Computed values

## K2SiN2 [I-42d]
r2SCAN meta-GGA results
ρ: 2.78 g/cm^3
E_coh: 3.70 eV atom⁻¹